Within r2SCAN (VASP), P on Ge's site at the coherent twin boundary on (111) in Ge (space group Fd-3m) (charge 0, with its carrier, as in a heavily doped crystal, relative to its site in the bulk) (remark: not checked against measurements) is found to have an E_seg (hexagonal stacking, 1.2 Å from the fault midplane) of -0.029 eV, an E_site at d = 2.1 Å from the fault center (cubic layer) of -0.035 eV, an E_site at d = 4.5 Å from the fault center (cubic layer) of 0.006 eV and an E_site at d = 5.3 Å from the fault center (cubic layer) of 0.000 eV.
Within HSE06 on r2SCAN geometries (VASP), one B atom replacing one C atom at the (0001)-plane stacking fault SF(4,1) in SiC (space group P6_3mc, no. 186) (4H structure, Zhdanov symbol written toward the silicon face, -1 charge state, energy zero at its cubic site in the bulk on the lower-energy side of the polar stacking fault) (remark: not checked against measurements; uncertain by about 0.005 eV from the potential step across the fault) is found to have a relative defect energy ΔE at a cubic (k) site 0.3 Å from the fault mid-plane towards the anion-polar face of 0.031 eV and a relative energy of the site with local cubic stacking 2.2 Å from the fault midplane on the cation-face side of -0.063 eV.